Simulation summary

At the HSE06 level, the nitrogen-oxygen pair (N_C–O_C) in cubic C in Fd-3m (charge 0, spin 1/2, about Cs symmetry, nucleus: C with 4 C at 1.49 to 1.55 Å, 1.49 Å from the atom with the most spin) shows a smallest-magnitude principal value of the ¹³C hyperfine tensor of -21.5 MHz, an intermediate-magnitude principal value of the ¹³C hyperfine tensor of -23.5 MHz, a largest-magnitude principal value of the ¹³C hyperfine tensor of -24.8 MHz and a core-polarization correction to the ¹³C Fermi-contact hyperfine coupling of 3.45 MHz. According to HSE06, Be on Si's site next to N on C's site in 4H-SiC in P63mc (4H polytype, charge 0, spin 1/2, on the hexagonal site of C and the hexagonal site of Si, about Cs symmetry, nucleus: C with 1 Be at 1.81 Å and 3 Si at 1.85 to 1.87 Å, 3.17 Å from the atom with the most spin, mean of 2 alike) has a smallest-magnitude principal value of the ¹³C hyperfine tensor of 6.82 MHz, an intermediate-magnitude principal value of the ¹³C hyperfine tensor of 7.17 MHz, a largest-magnitude principal value of the ¹³C hyperfine tensor of 27.1 MHz and a core-polarization correction to the ¹³C Fermi-contact hyperfine coupling of -7.22 MHz.